Computed values

Calculations on the (100) face of lanthanum palladium arsenide (LaPd₇As₂) (I4/mmm, no. 139) (6.2 Å thick film) with MACE-MPA-0 (machine-learned potential) yield a specific surface energy of 1.00 J/m2. Calculations on a neutral Mg-on-Ti antisite in MgTi2Pt2 (P4/mbm) (30-atom cell) with r²SCAN+SOC yield an electronic DOS in a window of about ±0.4 eV centered on the Fermi energy of 0.644 states/eV per atom. Calculations on ordered Zn₀.₇₅Hg₀.₂₅Se₀.₅Te₀.₅ (Cm, no. 8) with r2SCAN yield a volume per atom of 27.1 Å3/atom. With r2SCAN, we obtain for a neutral copper vacancy (V_Cu) in copper oxide (CuO) (I4/m, no. 87) (calculated in a cell of 32 atoms) an electronic DOS in a window of about ±0.4 eV centered on the Fermi energy of 0.501 states/eV per atom. Calculations on CdYCu (P-62m) with PBEsol yield a formation energy per atom of -0.33 eV/atom. Calculations on the (100) surface of Fr2MoOCl5 (I4mm) (7.3 Å film) with HSEsol yield a maximum local spin moment of 0.477 Bohr magnetons. With PET-MAD-S 1.6 (machine-learned potential), we obtain for the (010) face of calcium yttrium telluride (CaY₂Te₃) (Immm, no. 71) (9.2 Å thick film) a specific surface energy of 0.38 J/m2. With r2SCAN, we obtain for iron silicide (Fe₁₁Si₅) (Pm3̄m, no. 221) (remark: doubtful: the average over energy may be far from the value at the Fermi level itself, and can even change the other way) a spin polarisation in the vicinity of the Fermi level of -11.30 %. Calculations on the (112̄0) face of magnesium scandium manganese oxide (MgSc₂MnO₆) (R3̄, no. 148) (7.9 Å thick film) with HSE06 yield a mean nearest-neighbour distance of 1.921 angstrom, a height difference between the highest and lowest nuclei in the film of 6.898 angstrom and a shortest nearest-neighbor distance of 1.774 angstrom. Calculations on the (100) surface of Pu2Ni2In (P4/mbm) (14.2 Å film) with MACE-MPA-0 (machine-learned potential) (remark: not the ground state) yield a specific surface energy of 1.17 J/m2. Calculations on barium copper silver oxide (Ba₄CuAgO₈) (Cmmm, no. 65) with r2SCAN yield a mean interatomic distance between silver and its 6 nearest neighbouring atoms of 2.079 angstrom. With LDA, we obtain for Pb₇S₃Se₄(110) (C2/m, no. 12) (8.3 Å thick film) (remark: doubtful: it includes the strain energy of another functional's geometry) a specific surface energy of 0.50 J/m2. With HISS, we obtain for the (010) face of Co-Cu compound CoCu₃ (C2/m, no. 12) (4.9 Å thick film) a magnetic moment of 0.50 μ_B/atom. Calculations on zinc on the tantalum site (Zn_Ta) in tantalum sulfide (TaS₂) (R3̄m, no. 166) (with 12.5% zinc) with r²SCAN+D3(BJ) yield an a of 3.405 angstrom, a lattice parameter c of 35.52 angstrom, an average bond length at the dopant site (6 nearest neighbors) of 2.469 angstrom and a change in cell volume per atom of 1.345 %. With HSE06, we obtain for Zn substituting for Ag (site 4 of 5) in Ag5CuAl4 (Pm) (1 in 20) an electronic DOS in a window of about ±0.4 eV centered on the Fermi energy of 0.223 states/eV per atom. With r2SCAN, we obtain for the (101) face of Sc-Rh-Ag compound Sc₅RhAg₄ (P4/mmm, no. 123) (9.7 Å thick film) a work function Φ of 3.55 eV.